First-principles data

DD-RSH-CAM predicts that nitrogen incorporated on the oxygen sublattice in Sr$_{2}$Sc$_{2}$(B$_{2}$O$_{5}$)(BO$_{3}$)$_{2}$ (space group P$\bar{1}$, #2) (site 1a at 0 0 0) has a (0/-) defect level above the top of the valence band of 4.10 eV and a (0/-) defect level below the bottom of the conduction band of 4.60 eV. DFT-HSE06 predicts that a vacant selenium site in ordered Mg$_{0.8}$Zn$_{0.2}$Se (space group R3m, #160) (site 3a at 0 0 0.75) has a (2+/0) defect level above the top of the valence band of 1.69 eV and a (2+/0) defect level below the bottom of the conduction band of 1.36 eV. DFT-HSE06 gives an interstitial hydrogen atom in K$_{3}$BAs$_{2}$ (space group C2/c, #15) a (+/0) defect level above the top of the valence band of 0.64 eV, a (+/0) defect level below the bottom of the conduction band of 1.46 eV, a (0/-) defect level above the top of the valence band of 0.89 eV and a (0/-) defect level below the bottom of the conduction band of 1.21 eV. DFT-HSE06 gives a zinc self-interstitial in ZnAsF$_{5}$ (space group C2/c, #15) (remark: further charges may be stable; From another starting structure this defect rearranged the whole cell, so a lower form exists, its energies are upper limits, and its levels may be wrong) a (2+/0) defect level above the top of the valence band of 3.64 eV and a (2+/0) defect level below the bottom of the conduction band of 2.89 eV.